DFT results

Calculations on V$_{\mathrm{Te}}^{0}$ (site 1 of 2) in Sb4 Se1 Te2 (#12) (42-atom cell, μ$_i$ = μ$_i$(pure element)) with r2SCAN+D3(BJ) yield an E$_{form}$ of 1.76 eV.

Calculations on the (010) facet of Ag1 In1 S3 Ti1 (#63) (15.1 Å slab) with HISS (remark: doubtful: it includes the strain energy of another functional's geometry) yield an E$_{surf}$ of 0.38 J/m^2.